| formula | case | theory | Mg–Si distance (center to ligand) [Å] | bond angle ∠(Si–Mg–Si) [degrees] |
|---|---|---|---|---|
| gaseous Mg(SiMe3)2⁺ | doublet, cation of: bis(trimethylsilyl)magnesium | ωB97X-D3(BJ) | 2.705 | 180 |